Computed values

Crystal  Space group  System  Functional  Remark  Electric dipole moment of one repeat length of step (positive for work function change ΔΦ < 0) [D]
titanium(III) nitride  Fm-3m  open step (edge ∥ [11-2]) on the (111) surface (Ti termination), unreconstructed, one layer high, from the vicinal (243) surface with terraces 8.9 Å wide, second lowest-energy edge termination in PBEsol at midway chemical potentials, whose least coordinated atom is Ti with 2 neighbours, stoichiometric  LDA on rescaled PBEsol geometries  such dipoles came out smaller than the few measured ones  0.964
cobalt metal  P63/mmc  step along the [1-210] direction, of the type produced by an offcut toward (10-10), on the (10-11)-oriented surface, unreconstructed, terrace ending in a close pair of planes, one layer high, from the vicinal (20-21) surface with terraces 8.0 Å wide, lowest-energy edge termination in PBEsol, whose least coordinated atom is Co with 8 neighbours  DFT-PBEsol  such dipoles came out smaller than the few measured ones  0.039